Computed values

Within MACE-MPA-0 (machine-learned potential), LaIn (space group Cmcm) (remark: without LO-TO splitting) is found to have a highest phonon wavenumber at q = 0 (without LO–TO splitting) of 128 1/cm.